At the r²SCAN+rVV10 level, an SnS-type monolayer of Sn2STe (Sn and S above, Sn and Te below) (lowest form kept from a search in a 2×2 cell, on the polar form's lattice, space group Cmm2) (remark: not checked against measurements; the gap closes away from the polar form, so it's sensitive to the k-mesh; only roughly relaxed, and may have returned to the polar or another known form) shows an energy referenced to the polar state of 13.00 meV per 4-atom cell.
At the r²SCAN+rVV10 level, monolayer SnSiS2 in the SnS structure, Si and S on top, Sn and S at the bottom (second-lowest form kept from a search in a 2×2 cell, on the polar form's lattice, space group P1) (remark: not checked against measurements; the gap closes away from the polar form, so it's sensitive to the k-mesh; only roughly relaxed, and may have returned to the polar or another known form) shows an energy referenced to the polar state of -27.00 meV per 4-atom cell.
At the DFT (PBEsol) level, a monolayer of GeS isostructural with SnS (at -1% biaxial strain, in a form that is relaxed from a start with the two planes slid opposite ways, and the metals close together between the chalcogens, on the polar form's lattice) (remark: not checked against measurements) shows an energy referenced to the polar state of 85.65 meV per 4-atom cell.
According to r2SCAN meta-GGA, a monolayer of SiS isostructural with SnS (with no polar displacement, on the polar form's lattice) (remark: not checked against measurements; the gap closes away from the polar form, so it's sensitive to the k-mesh; the gap closes, so it's sensitive to the k-mesh) has an energy referenced to the polar state of 1608.24 meV per 4-atom cell.
At the r2SCAN meta-GGA level, an SnS-type monolayer of SnSiSSe (Si and S above, Sn and Se below) (in a form with no polar shift, on its own relaxed lattice) (remark: not checked against measurements; the gap closes away from the polar form, so it's sensitive to the k-mesh) shows an energy referenced to the polar state of 499.69 meV per 4-atom cell.
According to r2SCAN meta-GGA, monolayer SiGeTe2 in the SnS structure, Si and Te on top, Ge and Te at the bottom (PE phase, fully optimized cell) (remark: not checked against measurements; the gap closes away from the polar form, so it's sensitive to the k-mesh; the gap closes, so it's sensitive to the k-mesh) has an energy referenced to the polar state of 105.44 meV per 4-atom cell.
At the r²SCAN+rVV10 level, a SnS-type single-layer PbSnSeTe (top sublayer Sn + Te, bottom sublayer Pb + Se) (second-lowest form kept from a search in a 2×2 cell, on the polar form's lattice, space group P4mm) (remark: not checked against measurements; only roughly relaxed, and may have returned to the polar or another known form) shows an energy referenced to the polar state of 3.00 meV per 4-atom cell, a magnitude of the vacuum-level difference across it of 0.51 V and a thickness from atomic positions (z_max − z_min) of 2.97 Å.
At the DFT (PBEsol) level, a SnS-type single-layer PbGeSSe (top sublayer Ge + S, bottom sublayer Pb + Se) (with no polar displacement, on the polar form's lattice) (remark: not checked against measurements) shows an energy referenced to the polar state of 271.72 meV per 4-atom cell.
According to r2SCAN meta-GGA, a monolayer of GeTe isostructural with SnS (PE phase, fully optimized cell) (remark: not checked against measurements; the gap closes, so it's sensitive to the k-mesh) has an energy referenced to the polar state of 82.30 meV per 4-atom cell.
According to r²SCAN+rVV10, an SnS-type monolayer of Sn2SSe (Sn and S above, Sn and Se below) (in a form with the polar displacement turned along the zigzag axis, on the polar form's lattice) (remark: not checked against measurements) has an energy referenced to the polar state of 117.92 meV per 4-atom cell.
According to r2SCAN meta-GGA, an SnS-type monolayer of Si2SSe (Si and S above, Si and Se below) (in a form with the polar displacement turned along the zigzag axis, on the polar form's lattice) (remark: not checked against measurements; the gap closes away from the polar form, so it's sensitive to the k-mesh; the gap closes, so it's sensitive to the k-mesh) has an energy referenced to the polar state of 1176.22 meV per 4-atom cell.
At the r2SCAN meta-GGA level, monolayer PbGeTe2 in the SnS structure, Ge and Te on top, Pb and Te at the bottom (polar shift rotated to zigzag, polar-phase lattice parameters) (remark: not checked against measurements) shows an energy referenced to the polar state of 123.08 meV per 4-atom cell.